| Crystal | Theory | Shortest Al–Ti bond length between adsorbate and surface [angstrom] | Nearest-neighbour distance from adsorbate Al to surface Al [angstrom] | Shortest N–Al bond length between adsorbate and surface [angstrom] | Al-N bond length of the adsorbed species [angstrom] | C-N bond length of the adsorbed species [angstrom] |
|---|---|---|---|---|---|---|
| Al(N(CH3)2) adsorbed on Al-terminated γ-TiAl(110) | rev-vdW-DF2 | 2.54 | 2.61 | 2.13 | 1.94 | 1.48 |